porous organosilicate glass (SiCOH) with a CH3:Si ratio of 2:3 (Si27C18O45H54 model), reaction Si-CH3 + HBr → Si-Br + CH4 of one molecule with one Si-CH3 bond, for a single bond of 1.84 Å chosen as representative, the attacked Si having 3 O and 1 C nearest neighbours and the leaving C having 3 H and 1 Si at 110°, 110° and 112° to the bond, molecule adjacent prior to reaction
functional: r2SCAN+rVV10
remark: the glass is a bond-switching model
distance of the departing carbon atom from the attacked silicon atom: 1.84 Å
r(Si_attacked–Br_molecule): 7.46 Å
distance of the transferred hydrogen atom from the molecule's bromine atom: 1.44 Å
internuclear distance r from the migrating H to the leaving-group C: 7.00 Å